| formula | case | functional | remark | absolute IR intensity A per cell (E-field perpendicular to the surface) [km/mol] |
|---|---|---|---|---|
| alpha-cristobalite SiO2 (101) surface carrying 4.9 × 10¹⁴ single silanols/cm² | band of the bend of OH bonded to Si (the higher in wavenumber of 2 such; one mode per cell) at the reacting site before the step Zn-O-H* + Hf(NMe2)4 → Zn-O-Hf(NMe2)3* + HNMe2 (earlier: ZnMe2 binds at O-H and loses Me as CH4, then H2O replaces the grafted group's Me with OH, releasing CH4), slab model with a cell area of 1.6 nm² | r²SCAN+rVV10 | not checked against measurements | 16 |
| otherwise H-covered Si(001)-2×1 | band of the symmetric Si-H stretch of SiH3 bonded to Si (one mode per cell) at the reacting site after the step SiH3Cl(g) → SiH3* + Cl* (at the two atoms of one dimer (bare Si and bare Si)), 2.4 nm² cell | rev-vdW-DF2 | not checked against measurements; the product may have lower forms | 14 |